{"formula": "Sr2SH2", "sg": "P-3m1", "xc": "TPSS", "calculated band gap [eV]": 2.24}
{"formula": "Cu10In5B5Se19Br", "sg": "P1", "xc": "DFT (r2SCAN)", "lattice constant a [Å]": 10.21, "lattice constant b [Å]": 10.27, "lattice constant c [Å]": 10.34}
{"formula": "Sc2Se3 (scandium sesquiselenide)", "sg": "R-3c", "xc": "SevenNet-l3i5+D3(BJ) (machine-learned potential)", "bulk modulus [GPa]": 73}
{"formula": "CsH (caesium hydride)", "sg": "P-6m2", "case": "neutral Cs-site vacancy, Cs-rich case, periodic cell with 36 atoms", "xc": "DFT (r2SCAN)", "formation energy [eV]": 2.92}
{"formula": "HfAuZn4", "sg": "P6/mmm", "xc": "PET-MAD-S 1.6 (machine-learned potential)", "bulk modulus [GPa]": 113}
{"formula": "ZrCuGa", "sg": "Pnma", "xc": "DFT-PBEsol", "formation energy [eV per atom]": -0.50}
{"formula": "LaPd7", "sg": "Fm-3m", "case": "neutral La-site vacancy, Pd-rich case, periodic cell with 32 atoms", "xc": "PET-OMat-S (machine-learned potential)", "formation energy [eV]": 1.25}
{"formula": "Sr2GeO4 (strontium orthogermanate)", "sg": "Fddd", "xc": "DFT-PBEsol", "volume [Å³ per atom]": 15.8}
{"formula": "ZnO (zinc monoxide)", "sg": "Pnma", "case": "(100)-oriented surface, t_film = 14.2 Å", "xc": "DFT (LDA)", "ionization energy [eV]": 6.14, "measured": "ZnO (P63mc): ionisation energy = 7.7 eV (hole-blocking layer, quoted as HOMO level)"}
{"formula": "HfSn2S2Se4", "sg": "C2/m", "case": "two-dimensional structure, number of layers: 2", "xc": "HLE17", "electron affinity [eV]": 6.80}
{"formula": "SrMg4 (110)", "sg": "I4/m", "case": "t_film = 10.2 Å", "xc": "rev-vdW-DF2", "remark": "doubtful: it includes the strain energy of another functional's geometry", "surface energy [J/m²]": 0.63}
{"formula": "Ir2Rh3Pt2", "sg": "C2/m", "xc": "PET-OMAD-S (machine-learned potential)", "formation energy [eV per atom]": -0.01}
{"formula": "CaAg4P2", "sg": "Cmmm", "case": "neutral interstitial Ca, 35-atom supercell, referenced to the pure elements", "xc": "DFT-PBEsol", "formation energy [eV]": 2.45}
{"formula": "Ag2MoBr6", "sg": "R-3", "xc": "hybrid DFT (HSE06)", "magnetic moment [μB per atom]": 0.22}
{"formula": "TiPdGe (11-20)", "sg": "P-6m2", "case": "t_film = 4.3 Å", "xc": "rMS-RPBEl", "density of states within about 0.2 eV of the Fermi level [states/eV per atom]": 0.966}
{"formula": "CaCu4Zn4 (101)", "sg": "I4/m", "case": "t_film = 3.8 Å", "xc": "DFT (r2SCAN)", "calculated band gap [eV]": 0.00}
{"formula": "AuAg14Zn", "sg": "Amm2", "case": "neutral antisite Au on the Ag sublattice (site 6 of 7), 32-atom supercell, referenced to the pure elements", "xc": "SOGGA", "remark": "doubtful: it includes the strain energy of another functional's geometry", "formation energy [eV]": -0.17}
{"formula": "RuNiAl12", "sg": "Amm2", "xc": "DFT (LDA)", "density of states within about 0.4 eV of the Fermi level [states/eV per atom]": 0.407}
{"formula": "Bi2Si3O9", "sg": "P6_3/m", "case": "substitutional Se on the O site (next to 2 Si), 1 out of 18", "xc": "M05", "calculated widest gap near the Fermi level [eV]": 5.240, "calculated gap between filled and empty levels [eV]": 5.240}
{"formula": "IrNi3B2 (100)", "sg": "C2/m", "case": "t_film = 11.3 Å", "xc": "DFT (r2SCAN)", "surface energy [J/m²]": 2.10}
{"formula": "Mg4IrZn", "sg": "I4/mcm", "case": "substitutional Cu on the Ir site, 1 out of 8", "xc": "hybrid DFT (HSE06)", "substitution energy [eV]": 1.39}
{"formula": "BaNi3P2", "sg": "C2/m", "xc": "DFT (r2SCAN)", "lattice constant a [Å]": 14.40, "lattice constant b [Å]": 3.744, "lattice constant c [Å]": 7.940, "density [g/cm³]": 6.306, "mean distance to the nearest neighbour [Å]": 2.367, "β of the conventional cell [°]": 112.5}
{"formula": "Ga6AlAsSb6", "sg": "Imm2", "case": "substitutional Ge on the Sb site (site 3 of 3), 1 out of 12", "xc": "hybrid DFT (HSE06)", "calculated widest gap near the Fermi level [eV]": 0.886, "calculated gap between filled and empty levels [eV]": 0.000}
{"formula": "Sc4Pd2Al (0001)", "sg": "R-3m", "case": "t_film = 22.0 Å", "xc": "WC", "calculated band gap [eV]": 0.00}
{"formula": "YScAg4 (101)", "sg": "P4/mmm", "case": "t_film = 10.0 Å", "xc": "DFT (r2SCAN)", "surface energy [J/m²]": 1.45}
{"formula": "BaPdGa", "case": "(110)-oriented film, with a thickness of about 10 Å, orientation given in the ordered crystal's own axes", "xc": "hybrid DFT (HSE06)", "work function [eV]": 2.28}
{"formula": "La8P3NS3", "sg": "R-3m", "xc": "HSE12", "density of states within about 0.4 eV of the Fermi level [states/eV per atom]": 0.495}
{"formula": "cubic tungstia", "case": "substitutional Re on the W site, with 25% rhenium", "xc": "AK13", "calculated widest gap near the Fermi level [eV]": 0.826, "calculated gap between filled and empty levels [eV]": 0.000, "measured": "undoped WO3 (monoclinic): band gap = 2.6 eV (approximate value)"}
{"formula": "Pt5Ni", "sg": "Cmmm", "xc": "hybrid DFT (HSE06)", "magnetic moment [μB per atom]": 0.44}
{"formula": "Zr2AuAl2 (100)", "sg": "P4/mbm", "case": "t_film = 16.4 Å", "xc": "WC", "remark": "doubtful: it includes the strain energy of another functional's geometry", "surface energy [J/m²]": 2.06}
{"formula": "BaIrO5", "sg": "P-1", "xc": "DFT (r2SCAN)", "density of states within about 0.4 eV of the Fermi level [states/eV per atom]": 0.573}
{"formula": "TaVMn", "sg": "Imma", "case": "neutral antisite vanadium on the Ta sublattice, 36-atom host supercell", "xc": "r2SCAN+rVV10", "remark": "doubtful", "spin polarisation near the Fermi level [%]": 21.69, "net spin moment of the cell [μB]": 9.462, "largest spin moment on one atom [μB]": 1.775}